SrRh2O4 [Pmmn]; HSE; calculated energy gap 3.18 eV
SrEuGe2N4 [I-4]; HSE; calculated energy gap 2.52 eV
AgBiO2 [P21/m]; r²SCAN+rVV10; calculated energy gap 1.90 eV
NaLiGa2Si4O12 [C2]; HSE; calculated energy gap 6.47 eV
Cu3TcBr2F6 [C2/m]; HSE; calculated energy gap 0.00 eV
CaCu3Ga2Ta2O12 [Pn-3]; r²SCAN; calculated energy gap 1.64 eV
Cs3NbF6 [P-1]; r²SCAN; calculated energy gap 0.89 eV
Sr3GdSb3 [Cc]; HSE; calculated energy gap 1.06 eV
K3CrO3F3 [R3]; HSE; calculated energy gap 4.02 eV
Mn3Sb(PO4)6 [R3]; HSE; calculated energy gap 0.19 eV
KUSe3S [P21/m]; HSE; calculated energy gap 1.62 eV
BaCaMg2Ag4 [R-3m]; r²SCAN; calculated energy gap 0.00 eV